Compound  Space group  Functional  Remark  Computed band gap [eV]
calcium zinc oxide CaZnO2  R-3m, no. 166  an optimally tuned hybrid with spin-orbit coupling  -  4.90
aluminum vanadium sulfide Al2VS4  R-3m, no. 166  hybrid DFT (HSE06)  -  1.82
Cs3Ge  P1  DFT (r2SCAN)  -  0.00
SrAlTh2TaO9  P21  hybrid DFT (HSE06)  -  5.54
copper mercury gallium telluride CuHg3GaTe5  C2221, no. 20  hybrid DFT (HSE06)  -  0.44
barium mercury aluminum oxide Ba4HgAl6O14  I-42m, no. 121  DD-RSH-CAM with spin-orbit coupling  -  6.68
RbCo2Sb2  I4/mmm  DFT (r2SCAN)  -  0.00
Ag2BeGeTe4  I-42m, no. 121  hybrid DFT (HSE06)  without spin-orbit coupling  0.20
InGa2Se4  Imm2  r2SCAN+rVV10  -  1.63
Ti3Nb3SbTe13  R3m  hybrid DFT (HSE06)  -  0.91
Y-Th-Ru compound Y2ThRu2  C2/c, no. 15  DFT (r2SCAN)  -  0.00
CsVWO6  Cc  DFT (r2SCAN)  -  2.88